DFT-PBE gives Li2TaNbSe6 (R3) a hole mass (harmonic mean over directions) of 0.557 m_e. optB88-vdW predicts that FeCo4Ni (#156) (biaxially strained by +1% in the (0001) plane, cell otherwise fixed) has a magnetic moment of 1.59 μB/atom. PBE+D3(BJ) gives CdZrO2Br2 (#99) (lattice fixed to that of PbZrO2Br2) an electron effective mass of 0.45 m_e. PET-OMat-S (machine-learned potential) predicts that KRbCu2F6 (Fm-3m) (remark: without LO-TO splitting) has a highest zone-center phonon of 367 cm-1.